Simulation summary

compound; system; method; remark; result
amorphous Ta2O5 with 4.7 OH per nm², carrying the product of O-H* + MoO2Cl2 → O-MoO2Cl* + HCl; reaction MoO2Cl* + H2 → MoHOCl(OH)*, 1.27 nm² cell; r2SCAN+rVV10; "not checked against measurements; one patch of a glass that a learned potential made; the precursor's own reaction is doubtful; the reference surface relaxed to a lower form; the slab has a lower form"; "apparent barrier (transition state vs. separated reactants) 1.43 eV; E(adsorbed products) − E(separated reactants) 0.22 eV"
amorphous HfO2 with 6.7 OH per nm²; "reaction [C6H6N]* + HfCp2Me2 → Me* + [C6H6N]Hf(C5H5)2Me (HfCp2Me2 = bis(cyclopentadienyl)dimethylhafnium) at a full inhibitor layer of aniline (bound by aniline + OH* → C6H6N* + H2O; 4.2 per nm²), 1.19 nm² cell"; rev-vdW-DF2//r2SCAN+rVV10; "not checked against measurements; one patch of a glass that a learned potential made"; "apparent barrier (transition state vs. separated reactants) 1.93 eV; barrier height measured from the adsorbed state 2.51 eV; E(adsorbed products) − E(separated reactants) -0.45 eV; net reaction energy with reactants and products at infinite separation 0.41 eV"
clean W(110); "reaction SiH2(NEt2)2 → SiH(NEt2)2* + H* (SiH2(NEt2)2 = bis(diethylamino)silane) at a full inhibitor layer of (dimethylamino)trimethylsilane (bound by SiMe3(NMe2) → SiC5H14N* + ½ H2; 2.0 per nm²), less one molecule per cell,, 1.48 nm² cell"; optB88-vdW//r2SCAN+rVV10; not checked against measurements; "apparent barrier (transition state vs. separated reactants) -3.21 eV; barrier height measured from the adsorbed state 0.02 eV; TS energy on the inhibited surface relative to that on the uninhibited surface, each at its best site 0.08 eV; E(adsorbed products) − E(separated reactants) -3.44 eV"
amorphous TiO2 with 4.1 OH per nm²; "reaction O-H* + Ru(tmm)(CO)3 → O-Ru(CO)3(tmm·H)* (Ru(tmm)(CO)3 = tricarbonyl(trimethylenemethane)ruthenium) at a full inhibitor layer of (dimethylamino)trimethylsilane (bound by SiMe3(NMe2) + H* → SiC3H9* + C2H7N; 3.4 per nm²), less one molecule per cell,, 1.46 nm² cell"; r2SCAN+rVV10; "not checked against measurements; one patch of a glass that a learned potential made"; "apparent barrier (transition state vs. separated reactants) 0.10 eV; barrier height measured from the adsorbed state 0.70 eV; TS energy on the inhibited surface relative to that on the uninhibited surface, each at its best site -0.19 eV; E(adsorbed products) − E(separated reactants) -0.87 eV"
TiN(111) covered by a complete O layer continuing the N sublattice, with H on one third of the O atoms; reaction O-H* + MoOF4 → O-MoF4(OH)*, 0.93 nm² cell; RPBE//r2SCAN+rVV10; r2SCAN+rVV10 missed its lab check on barriers; apparent barrier (transition state vs. separated reactants) 0.18 eV
a-Al2O3 with an OH site density of 7.2 sites/nm²; reaction MoOF4 → MoOF3* + F* (with one of the surface's OH pulled off it and onto the Mo), 1.11 nm² cell; r2SCAN+rVV10; "this method missed its lab check on barriers; one patch of a glass that a learned potential made; the slab has a lower form"; apparent barrier (transition state vs. separated reactants) -0.69 eV
clean Mo(110); "reaction MoCl5 → MoCl4* + Cl* at a full inhibitor layer of 1,3-dimethylimidazol-2-ylidene (bound by IMe → C5H7N2* + ½ H2; 2.6 per nm²), less one molecule per cell,, 1.54 nm² cell"; r2SCAN+rVV10; not checked against measurements; "apparent barrier (transition state vs. separated reactants) -5.75 eV; barrier height measured from the adsorbed state 0.04 eV; E(adsorbed products) − E(separated reactants) -5.92 eV"
clean Pt(111); "reaction [C4H9S]* + Hf(NMe2)4 → NMe2* + [C4H9S]Hf(NMe2)3 (Hf(NMe2)4 = tetrakis(dimethylamido)hafnium) at a full inhibitor layer of butanethiol (bound by BuSH → C4H9S* + ½ H2; 5.4 per nm²), 1.67 nm² cell"; optB88-vdW//r2SCAN+rVV10; "not checked against measurements; a surface atom is drawn up, over an unknown barrier; an inhibitor lifts off the surface, over an unknown barrier; from a constrained structure, not a true saddle"; "apparent barrier (transition state vs. separated reactants) 2.63 eV; barrier height measured from the adsorbed state 3.44 eV"